Simulation summary

We ran r2SCAN+SOC on Li substituting for Mg in CaMgLaAg (P4mm) (1 in 8) (remark: doubtful: it includes the strain energy of another functional's geometry) and found that its substitutional energy is 0.22 eV.